When the gas-phase ion-pair formation e⁻ + Hf(CH2SiMe3)Cl3 → Hf(CH2SiMe3)Cl2⁺ (rearranged) + Cl⁻ + e⁻ is calculated with B2GP-PLYP-D3(BJ)//ωB97X-D3(BJ) (remark: not checked against measurements), the thermochemical onset at 0 K is 7.58 eV. We ran r2SCAN+rVV10 on the reaction HfCp2Me2 → Hf(C5H5)2Me* + Me* (HfCp2Me2 = bis(cyclopentadienyl)dimethylhafnium) on bare Cu(111) surface (0.88 nm² cell) (remark: this method missed its lab check on barriers; a lower path may exist) and found that its E<sub>a</sub> from the adsorbed state is 0.76 eV and its transition-state energy relative to the separated reactants is -0.17 eV.